DFT results

| Crystal | System | Functional | Remark | log10 of the reactive sticking coefficient at 250 °C |
|---|---|---|---|---|
| bare TiN(100) | reaction RuO4 → RuO3* + O* at a full inhibitor layer of 3-hexyne (bound by hexyne → C6H9* + ½ H2; 2.8 per nm²), less one molecule per cell,, 1.78 nm² cell, gas at 10 Pa | transition-state theory on optB88-vdW//r²SCAN+rVV10 | not checked against measurements; from a constrained structure, not a true saddle; its electronic state is in doubt; no saddle was found; with estimated vibrations | 0.0 |